Simulation summary

## hexagonal Sr$_{2}$PdAgP$_{2}$ in No. 187
PBEsol results
stiffness matrix element C33: 96.49 GPa
stiffness matrix element C44: 33.96 GPa
ħω_p (directional average): 3.684 eV
intraband plasma energy for polarisation parallel to the basal plane: 4.510 eV
intraband plasma energy for polarisation parallel to the c axis: 0.209 eV
(ρλ)_avg over directions: 27.61 10⁻¹⁶ Ω m²